Calculated properties

Sr2Cu3AuGa4 [P-4m2] by DFT (r2SCAN) => Au-site Vzz 4.69 ×10²¹ V/m², quadrupole asymmetry parameter for gold 0.00
Cl6 Li1 Mo1 [P1, #1] by r2SCAN+U+rVV10 => volume 23.1 Å3/atom
Au1 Hf3 N1 [Cmcm, #63] by DFT (r2SCAN) => Au-site Vzz 35.6 ×10²¹ V/m², quadrupole asymmetry parameter for gold 0.55, absolute value of the nuclear quadrupole coupling constant of gold 470 MHz, maximum gold nuclear quadrupole resonance (NQR) frequency 247 MHz
Ca4 In5 Pt2 [P2/m, #10] by DFT (r2SCAN) => Pt-site Vzz 26.3 ×10²¹ V/m², quadrupole asymmetry parameter for platinum 0.51
Pm-3m NdHg(100) on Fd-3m ZnGa2O4(100) by r2SCAN+rVV10 (remark: this method failed a lab check: work of separation) => work of separation 3.29 J/m²
In6 Ir4 La1 [I-42m, #121] by DFT (r2SCAN) => absolute value of the nuclear quadrupole coupling constant of iridium 397 MHz, maximum iridium nuclear quadrupole resonance (NQR) frequency 199 MHz
Zr2Au2In [P4/mbm], 197Au Mössbauer spectrum by DFT (r2SCAN) => gold quadrupole splitting Δ -1.06 mm/s, Au-site Vzz -9.56 ×10²¹ V/m², quadrupole asymmetry parameter for gold 0.51
Ba2 O18 Te3 V4 [C2/c, #15], on the r2SCAN structure by evGW0 => computed minimum direct band gap 5.19 eV
Ce3 Ni1 Pb2 Pt2 Sn1 [Amm2, #38] by DFT (r2SCAN) => Ni-site Vzz 1.75 ×10²¹ V/m², quadrupole asymmetry parameter for nickel 0.18, absolute value of the nuclear quadrupole coupling constant of nickel 6.85 MHz, maximum nickel nuclear quadrupole resonance (NQR) frequency 3.44 MHz, Pt-site Vzz 36.1 ×10²¹ V/m², quadrupole asymmetry parameter for platinum 0.34
Ti2Pd4In3 [C2/m] by DFT (r2SCAN) => ΔHf -0.50 eV/atom
Ba2DySbO6 [Fm-3m], Ba on Dy's site, in the growth that favours it most by r2SCAN with HSE06 band edges (remark: further charges may be stable) => formation energy (EF = Eg/2) 0.41 eV
F9 Hg2 Li1 Rb3 [P-3m1, #164] by DFT (r2SCAN) => magnetic Curie temperature 95 K